Formula	Symmetry	Case	Theory	Calculated E$_{g}$ (direct) [eV]
C4H10Se	P21	at 1 GPa	DD-r2SCANH	6.182
CaSnS2	P4/nmm	started as P21/m	HSE06 hybrid DFT	0.914